Bi3KO4I2 (Amm2, no. 38) | DFT (r2SCAN) | O 2p orbital occupancy per atom: 5.0 | O 2p-band center vs. VBM (occupied states): -2.70 eV | I 5p orbital occupancy per atom: 5.5 | I 5p-band center vs. VBM (occupied states): -1.24 eV
Y5Zn2Te2 (Cmcm) | r²SCAN+rVV10 | Y 4d orbital occupancy per atom: 2.3 | Y 4d-band center vs. EF (occupied states): -1.77 eV | Zn 3d orbital occupancy per atom: 9.9 | Zn 3d-band center vs. EF (occupied states): -7.06 eV | Te 5s orbital occupancy per atom: 1.6 | Te 5s-band center vs. EF (occupied states): -12.48 eV
Y3Mg11 (Immm) | DFT (r2SCAN) | Y 4d orbital occupancy per atom: 2.6 | Y 4d-band center vs. EF (occupied states): -1.09 eV
BaMg3Al2 (C2/m) | DFT (r2SCAN) | Ba 5p orbital occupancy per atom: 6.0 | Ba 5p-band center vs. EF (occupied states): -13.66 eV | Al 3p orbital occupancy per atom: 3.4 | Al 3p-band center vs. EF (occupied states): -1.57 eV
IrPuSrO6 (P-31c, no. 163) | r²SCAN+U | Pu 6d orbital occupancy per atom: 1.4 | Pu 6d-band center vs. VBM (occupied states): -4.37 eV | Pu 5f orbital occupancy per atom: 4.7 | Pu 5f-band center vs. VBM (occupied states): -2.14 eV | Ir 5d orbital occupancy per atom: 6.3 | Ir 5d-band center vs. VBM (occupied states): -4.56 eV
PdLi8O6 (R-3, no. 148) | DFT (r2SCAN) | Pd 4d orbital occupancy per atom: 7.9 | Pd 4d-band center vs. VBM (occupied states): -3.54 eV | O 2p orbital occupancy per atom: 5.3 | O 2p-band center vs. VBM (occupied states): -2.06 eV
Al3Zn5Sr2 (P-4m2, no. 115) | DFT (r2SCAN) | Zn 3d orbital occupancy per atom: 10 | Zn 3d-band center vs. EF (occupied states): -7.39 eV | Al 3p orbital occupancy per atom: 2.8 | Al 3p-band center vs. EF (occupied states): -2.63 eV
PtBa4O (Cmcm, no. 63) | DFT (r2SCAN) | Ba 5p orbital occupancy per atom: 5.9 | Ba 5p-band center vs. EF (occupied states): -14.15 eV | Pt 5d orbital occupancy per atom: 9.6 | Pt 5d-band center vs. EF (occupied states): -2.66 eV | O 2p orbital occupancy per atom: 5.3 | O 2p-band center vs. EF (occupied states): -3.67 eV
Zr3Ir2PtAl3 (P-62m) | DFT (r2SCAN) | Al 3p orbital occupancy per atom: 2.3 | Al 3p-band center vs. EF (occupied states): -3.29 eV
Ru2CaSiP (I4mm, no. 107) | DFT (r2SCAN) | Ru 4d orbital occupancy per atom: 7.6 | Ru 4d-band center vs. EF (occupied states): -2.67 eV | Si 3p orbital occupancy per atom: 2.8 | Si 3p-band center vs. EF (occupied states): -3.69 eV | P 3p orbital occupancy per atom: 3.6 | P 3p-band center vs. EF (occupied states): -4.73 eV
Au2RhCa8 (C2/m, no. 12) | DFT (r2SCAN) | Rh 4d orbital occupancy per atom: 9.2 | Rh 4d-band center vs. EF (occupied states): -1.96 eV | Au 5d orbital occupancy per atom: 9.9 | Au 5d-band center vs. EF (occupied states): -4.81 eV
Ga3Ag2Ba (Cmcm, no. 63) | DFT (r2SCAN) | Ga 4p orbital occupancy per atom: 2.5 | Ga 4p-band center vs. EF (occupied states): -3.00 eV
Ga2CuY3 (Pnma, no. 62) | DFT (r2SCAN) | Y 4d orbital occupancy per atom: 1.9 | Y 4d-band center vs. EF (occupied states): -1.63 eV | Cu 3d orbital occupancy per atom: 9.7 | Cu 3d-band center vs. EF (occupied states): -3.33 eV | Ga 4s orbital occupancy per atom: 1.2 | Ga 4s-band center vs. EF (occupied states): -6.16 eV
TlSrPuCl6 (P-31c) | r²SCAN+U | Tl 6s orbital occupancy per atom: 2.0 | Tl 6s-band center vs. VBM (occupied states): -3.77 eV | Tl 6p orbital occupancy per atom: 0.6 | Pu 6d orbital occupancy per atom: 1.8 | Pu 5f orbital occupancy per atom: 5.2 | Pu 5f-band center vs. VBM (occupied states): -0.55 eV
bismuth indate (C2/c, no. 15) | DFT (r2SCAN) | In 5p orbital occupancy per atom: 0.7 | In 5p-band center vs. VBM (occupied states): -3.19 eV | O 2p orbital occupancy per atom: 5.0 | O 2p-band center vs. VBM (occupied states): -2.04 eV
Ga6CoCa (P4/mmm, no. 123) | DFT (r2SCAN) | Co 3d orbital occupancy per atom: 8.0 | Co 3d-band center vs. EF (occupied states): -1.33 eV | Ga 4s orbital occupancy per atom: 1.1 | Ga 4s-band center vs. EF (occupied states): -6.65 eV | Ga 4p orbital occupancy per atom: 2.2 | Ga 4p-band center vs. EF (occupied states): -3.62 eV